* Cu₃GaZn₂ in Cmmm: r2SCAN meta-GGA avg. Bader vol. (Cu) 12.7 Å³, avg. Bader vol. (Zn) 12.2 Å³, avg. Bader vol. (Ga) 13.4 Å³
* GeS₃Si₂Y₆ in C2/m: r2SCAN meta-GGA volume per atom 23.5 Å3/atom